Simulation summary

cubic LaRhTe (No. 216) | r²SCAN and r²SCAN+rVV10 (remark: signs depend on the cell's orientation) | electrons' part of the Pockels coefficient (r41): 1.66 pm/V
hexagonal tungsten diselenide (WSe₂) (No. 187) | r²SCAN and r²SCAN+rVV10 (remark: signs depend on the cell's orientation) | electrons' part of the Pockels coefficient (r22): -0.12 pm/V
tetragonal AgAlMg₂Te₄ (No. 121) | r²SCAN and r²SCAN+rVV10 (remark: signs depend on the cell's orientation) | electrons' part of the Pockels coefficient (r63): 2.02 pm/V | electrons' part of the Pockels coefficient (r41): 2.10 pm/V
monoclinic MgS₂Zn (No. 8) | r2SCAN (remark: signs depend on the cell's orientation) | electrons' part of the Pockels coefficient (r21): -0.43 pm/V | electrons' part of the Pockels coefficient (r13): 0.49 pm/V | electrons' part of the Pockels coefficient (r62): -0.43 pm/V | electrons' part of the Pockels coefficient (r51): 0.50 pm/V | electrons' part of the Pockels coefficient (r11): 0.44 pm/V | electrons' part of the Pockels coefficient (r33): -0.18 pm/V
triclinic SeTe (No. 1) | r²SCAN and r²SCAN+rVV10 (remark: signs depend on the cell's orientation) | electrons' part of the Pockels coefficient (r11): -7.89 pm/V | electrons' part of the Pockels coefficient (r62): 6.09 pm/V | electrons' part of the Pockels coefficient (r21): 5.84 pm/V | electrons' part of the Pockels coefficient (r22): 0.86 pm/V | electrons' part of the Pockels coefficient (r63): -1.05 pm/V | electrons' part of the Pockels coefficient (r23): -0.04 pm/V
BaBPO5 (P3121) | r2SCAN (remark: signs depend on the cell's orientation) | electrons' part of the Pockels coefficient (r11): -0.01 pm/V | electrons' part of the Pockels coefficient (r41): 0.00 pm/V
orthorhombic N₈Si₆Sr (No. 44) | r2SCAN (remark: signs depend on the cell's orientation) | electrons' part of the Pockels coefficient (r23): -0.24 pm/V | electrons' part of the Pockels coefficient (r13): -0.11 pm/V | electrons' part of the Pockels coefficient (r33): 0.87 pm/V | electrons' part of the Pockels coefficient (r42): -0.23 pm/V | electrons' part of the Pockels coefficient (r51): -0.11 pm/V
cubic PRhSe (No. 198) | r2SCAN (remark: signs depend on the cell's orientation) | electrons' part of the Pockels coefficient (r41): 0.26 pm/V